Calculated properties

- rhombohedral YOF [R-3m], interstitial Ni: r2SCAN meta-GGA QTAIM charge of the Ni atom with the defect in the +4 charge state 1.33 e, QTAIM charge of the Ni atom with the defect in the +3 charge state 1.20 e, QTAIM charge of the Ni atom with the defect in the +2 charge state 1.07 e, QTAIM charge of the Ni atom with the defect in the +1 charge state 0.73 e, QTAIM charge of the Ni atom with the defect in the 0 charge state 0.23 e, QTAIM charge of the Ni atom with the defect in the -2 charge state -0.55 e
- Mg3CdTe4 [P-43m], Ni on Cd's site, an ordered alloy: r2SCAN+rVV10 QTAIM charge of the Ni atom with the defect in the +1 charge state 0.45 e, QTAIM charge of the Ni atom with the defect in the 0 charge state 0.52 e, QTAIM charge of the Ni atom with the defect in the -1 charge state 0.28 e